{"formula": "Sr2Zn4Sn3Bi", "sg": "P-4m2", "case": "119Sn Mössbauer spectrum", "xc": "DFT (r2SCAN)", "mean IS (vs. CaSnO3 or SnO2) [mm/s]": 1.97}
{"formula": "Sn6Co4Sc", "sg": "I-42m", "case": "tin-119 Mössbauer spectra", "xc": "DFT (r2SCAN)", "mean IS (vs. CaSnO3 or SnO2) [mm/s]": 1.86}
{"formula": "Sn3Li14Rb2O14", "sg": "Immm", "case": "tin-119 Mössbauer spectra", "xc": "DFT (r2SCAN)", "mean IS (vs. CaSnO3 or SnO2) [mm/s]": 0.24}
{"formula": "Sn2PtPdZr2", "sg": "Pm", "case": "tin-119 Mössbauer spectra", "xc": "DFT (r2SCAN)", "mean IS (vs. CaSnO3 or SnO2) [mm/s]": 1.52}
{"formula": "Sn3Pt2NiCeLa2", "sg": "Amm2", "case": "tin-119 Mössbauer spectra", "xc": "DFT (r2SCAN)", "mean IS (vs. CaSnO3 or SnO2) [mm/s]": 1.87}
{"formula": "Sn3Ir4Si", "sg": "Pm", "case": "tin-119 Mössbauer spectra", "xc": "DFT (r2SCAN)", "mean IS (vs. CaSnO3 or SnO2) [mm/s]": 1.56}
{"formula": "Sn7Ag5Sr", "sg": "Imm2", "case": "tin-119 Mössbauer spectra", "xc": "DFT (r2SCAN)", "mean IS (vs. CaSnO3 or SnO2) [mm/s]": 2.58}
{"formula": "Sn3AgSr4", "sg": "Pmm2", "case": "tin-119 Mössbauer spectra", "xc": "DFT (r2SCAN)", "mean IS (vs. CaSnO3 or SnO2) [mm/s]": 1.98}
{"formula": "Sr2PtSn2", "sg": "C2/m", "case": "119Sn Mössbauer spectrum", "xc": "DFT (r2SCAN)", "mean IS (vs. CaSnO3 or SnO2) [mm/s]": 1.96}
{"formula": "BaSrSn4", "sg": "P2/m", "case": "119Sn Mössbauer spectrum", "xc": "DFT (r2SCAN)", "mean IS (vs. CaSnO3 or SnO2) [mm/s]": 2.14}
{"formula": "MgCdSn2As4", "sg": "I-4", "case": "119Sn Mössbauer spectrum", "xc": "r2SCAN+rVV10", "mean IS (vs. CaSnO3 or SnO2) [mm/s]": 1.76}
{"formula": "Sn2In3AuS8", "sg": "R3m", "case": "tin-119 Mössbauer spectra", "xc": "DFT (r2SCAN)", "mean IS (vs. CaSnO3 or SnO2) [mm/s]": 2.54}
{"formula": "Sn4AgPd3Sr2", "sg": "P-4m2", "case": "tin-119 Mössbauer spectra", "xc": "DFT (r2SCAN)", "mean IS (vs. CaSnO3 or SnO2) [mm/s]": 1.88}
{"formula": "Ba2In4Sn3Ge", "sg": "P-4m2", "case": "119Sn Mössbauer spectrum", "xc": "DFT (r2SCAN)", "mean IS (vs. CaSnO3 or SnO2) [mm/s]": 2.11}
{"formula": "Sn15Ca4Sr", "sg": "P4/mmm", "case": "tin-119 Mössbauer spectra", "xc": "DFT (r2SCAN)", "mean IS (vs. CaSnO3 or SnO2) [mm/s]": 2.59}
{"formula": "Sn4AuPt3Sr2", "sg": "P-4m2", "case": "tin-119 Mössbauer spectra", "xc": "DFT (r2SCAN)", "mean IS (vs. CaSnO3 or SnO2) [mm/s]": 1.74}
{"formula": "Sn4RuLa2", "sg": "Amm2", "case": "tin-119 Mössbauer spectra", "xc": "DFT (r2SCAN)", "mean IS (vs. CaSnO3 or SnO2) [mm/s]": 2.03}
{"formula": "Sn3Zn2O8", "sg": "C2/m", "case": "tin-119 Mössbauer spectra", "xc": "DFT (r2SCAN)", "mean IS (vs. CaSnO3 or SnO2) [mm/s]": 0.24}
{"formula": "Sn3Nb", "sg": "Imm2", "case": "tin-119 Mössbauer spectra", "xc": "DFT (r2SCAN)", "mean IS (vs. CaSnO3 or SnO2) [mm/s]": 2.24}
{"formula": "Sn2Zn2Sr", "sg": "P21/m", "case": "tin-119 Mössbauer spectra", "xc": "DFT (r2SCAN)", "mean IS (vs. CaSnO3 or SnO2) [mm/s]": 2.02}
{"formula": "Sn2Co2VNb", "sg": "Pm", "case": "tin-119 Mössbauer spectra", "xc": "DFT (r2SCAN)", "mean IS (vs. CaSnO3 or SnO2) [mm/s]": 1.47}
{"formula": "Sn4Ga2Ba3", "sg": "C2/m", "case": "tin-119 Mössbauer spectra", "xc": "DFT (r2SCAN)", "mean IS (vs. CaSnO3 or SnO2) [mm/s]": 2.04}
{"formula": "Sn5La", "sg": "Immm", "case": "tin-119 Mössbauer spectra", "xc": "DFT (r2SCAN)", "mean IS (vs. CaSnO3 or SnO2) [mm/s]": 2.39}
{"formula": "BiSn3Rh4Sr2", "sg": "P-4m2", "case": "tin-119 Mössbauer spectra", "xc": "DFT (r2SCAN)", "mean IS (vs. CaSnO3 or SnO2) [mm/s]": 1.76}
{"formula": "Sn3InMg", "sg": "Ama2", "case": "tin-119 Mössbauer spectra", "xc": "DFT (r2SCAN)", "mean IS (vs. CaSnO3 or SnO2) [mm/s]": 2.35}
{"formula": "Sn6PtSr2", "sg": "Amm2", "case": "tin-119 Mössbauer spectra", "xc": "DFT (r2SCAN)", "mean IS (vs. CaSnO3 or SnO2) [mm/s]": 2.14}
{"formula": "Sn4SrTe6", "sg": "P1", "case": "tin-119 Mössbauer spectra", "xc": "r2SCAN+rVV10", "mean IS (vs. CaSnO3 or SnO2) [mm/s]": 3.07}
{"formula": "Sn3Pd2Mg4", "sg": "C2/m", "case": "tin-119 Mössbauer spectra", "xc": "DFT (r2SCAN)", "mean IS (vs. CaSnO3 or SnO2) [mm/s]": 2.02}
{"formula": "InSnF4", "sg": "P-1", "case": "119Sn Mössbauer spectrum", "xc": "DFT (r2SCAN)", "mean IS (vs. CaSnO3 or SnO2) [mm/s]": 2.17}
{"formula": "SnMnLaCaO6", "sg": "P1", "case": "tin-119 Mössbauer spectra", "xc": "DFT (r2SCAN)", "mean IS (vs. CaSnO3 or SnO2) [mm/s]": 0.19}
{"formula": "Sn6Rh4Zr", "sg": "I-42m", "case": "tin-119 Mössbauer spectra", "xc": "DFT (r2SCAN)", "mean IS (vs. CaSnO3 or SnO2) [mm/s]": 1.81}
{"formula": "Sn3Co2", "sg": "P63/mmc", "case": "tin-119 Mössbauer spectra", "xc": "DFT (r2SCAN)", "mean IS (vs. CaSnO3 or SnO2) [mm/s]": 1.89}